Computed values

| Crystal | Space group | Case | Theory | Remark | Result |
|---|---|---|---|---|---|
| TiZr2S2Se4 | No. 12 | +1.5% biaxial strain in the (010) plane | HSE06+D3(BJ) | - | calculated direct band gap 0.922 eV |
| manganese hafnium bromide MnHfBr6 | No. 148 | - | DFT (PBEsol) | doubtful | m_e* 1.90 m_e |
| cubic double perovskite strontium aluminum niobate | - | - | LAK | - | mean atomic volume 12.2 Å3/atom |
| Sb2Se2Te | No. 166 | - | r²SCAN+D3(BJ) | - | minimum optical phonon frequency ω_min at the Γ point (imaginary modes negative) 47.40 cm^-1 |
| BaZn2Ni | R3m | - | PET-OMat-S (machine-learned potential) | - | mean atomic volume 23.1 Å3/atom |
| Ti-Cu-Zn-Ga compound TiCuZnGa | No. 47 | - | PET-OMat-S (machine-learned potential) | - | mean atomic volume 14.5 Å3/atom |
| AgInSTe | No. 24 | - | r2SCAN meta-GGA | - | m_h* (harmonic average over directions) 0.242 m_e |
| B3P2N | No. 63 | - | vdW-DF3-opt1 | doubtful: the cell and its end members may not have kept one structure | alloy formation enthalpy from the P63/mmc parent compounds BN and BP 131.9 meV atom⁻¹ |
| Ti2Nb2CN3 | No. 44 | - | DFT-LDA | doubtful: it includes the strain energy of another functional's geometry | ΔE_f -1.57 eV per atom |
| gallium aluminum phosphide GaAl2P3 | No. 44 | +1% biaxial strain in the (001) plane | HSE06 hybrid DFT | - | calculated direct band gap 2.644 eV |
| AgSnGaF6 | P3 | +1.5% biaxial strain in the (0001) plane | RS-DDH | - | calculated direct band gap 6.591 eV |
| Mg-Pd-Ga compound Mg2Pd3Ga | No. 164 | - | OFR2 | - | electronic density of states near the Fermi level (within about 0.2 eV) 0.392 states/eV per atom |